Simulation summary

W [Im-3m], randomly placed Sn atoms on W sites, 3.0 per 100 lattice sites, atoms at rest, averaged over directions by LDA + Kubo-Greenwood on PBEsol geometries (remark: spin-orbit coupling, which is left out, would probably raise it) → residual resistivity ρ0 24.7 micro-ohm cm, ρ_res/c (c = defect concentration) 8.2 μΩ cm per % of sites
a-Ga2O3, O atom (bonded to 3 Ga; 3.19 Å from the defect) at interstitial H (charge +1; as a hydroxyl; nearest metals Ga at 2.4 Å, Ga at 2.4 Å, Ga at 2.5 Å, Ga at 2.5 Å and Ga at 2.6 Å) by HSE06 on r2SCAN geometries (remark: such values missed their lab check; a learned potential made the glass) → electric quadrupole coupling constant C_Q of the O-17 nucleus 5.10 MHz
adsorbate-free cubic-phase TaN(100) with structural distortion, Cl atom (bonded to B) of intact adsorbed BCl3, adsorption density 0.65 nm⁻² by r2SCAN+rVV10 (remark: the thin slab distorts; the surface is metastable, as it has a lower form; a bond of the surface opens) → bonded Cl–B distance 1.81 Å, height relative to the topmost heavy atom of the surface before adsorption 2.8 Å
Cl at the Ru(0001)/Ta-terminated WC-type TaN(0001) coincidence interface, one solute atom per 1.01 nm², with TaN strained 2.2% and 2.2% to fit a 16:13 surface-cell match at 13.9° rotation by r²SCAN (remark: not checked against measurements; an idealized interface, with no sites tried inside the TaN; the host has moments that may be an artifact; the conductor would break within itself first) → ΔE_seg (free surface) for a solute moving from a bulk Ru substitutional site onto the TaN fracture surface, negative if bound -7.70 eV
monoclinic ZrO2 [P21/c], Ga on Zr's site next to a vacancy of O, charge -3, on the O site with 3 Zr at 2.05 to 2.16 Å by r²SCAN (remark: such values missed their lab check) → initial-state O 1s core-level binding energy shift relative to the pristine crystal for an atom 2.1 Å from the defect center -0.37 eV, initial-state O 1s core-level binding energy shift relative to the pristine crystal for an atom 2.4 Å from the defect center -0.75 eV, initial-state O 1s core-level binding energy shift relative to the pristine crystal for an atom 2.5 Å from the defect center -0.85 eV, initial-state O 1s core-level binding energy shift relative to the pristine crystal for an atom 2.8 Å from the defect center -0.90 eV, initial-state O 1s core-level binding energy shift relative to the pristine crystal for an atom 3.1 Å from the defect center -0.39 eV, initial-state O 1s core-level binding energy shift relative to the pristine crystal for an atom 3.2 Å from the defect center -0.39 eV
Re [P63/mmc], W on Re's site at the I2 stacking fault on (0001) by RPBE on r2SCAN geometries (remark: not checked against measurements) → E_seg at the site nearest the fault plane, negative for binding -0.211 eV
amorphous In-Ga-O with In:Ga = 1:5, Ga atom (bonded to 5 O at 1.90 to 1.98 Å), quenched sample no. 7, free of defects by r²SCAN (remark: such values missed their lab check; a learned potential made the glass) → NQCC C_Q for Ga-71 13.8 MHz, EFG asymmetry parameter η 0.28
amorphous In-Zn-O with In:Zn = 5:1, O atom (bonded to 3 In and 1 Zn; 2.91 Å from the defect) at an O vacancy (charge +2; the missing O was bonded to 3 In; nearest metals In at 2.3 Å, In at 2.5 Å, In at 3.0 Å, In at 3.6 Å and In at 3.7 Å) by HSE06 on r2SCAN geometries (remark: such values missed their lab check; a learned potential made the glass; includes a lasting rearrangement of the glass; the sign means little, as η is near 1) → electric quadrupole coupling constant C_Q of the O-17 nucleus -2.26 MHz